Formula, Symmetry, Functional, Remark, Result
VSI, C2/m, r2SCAN+rVV10 fit to orders, -, magnon bandwidth W from a fit to the energies of magnetic configurations 475 meV; Weiss constant from a fit to ordered spin states 1049 K; mean-field magnetic transition temperature from exchange constants fitted to the energies of spin configurations 1049 K
MnRu3Si4, R3, DFT-r2SCAN, -, shear elastic modulus 111 GPa; Young's modulus 281 GPa
SrNbWTe5, P4/nbm, DFT-r2SCAN, the magnetic order is undecided, magnetization M 0.02 μB per atom
ordered SrMg1.5Zn0.5P2(01-13) surface, P3m1, DFT-r2SCAN, -, surface energy 0.71 J m⁻²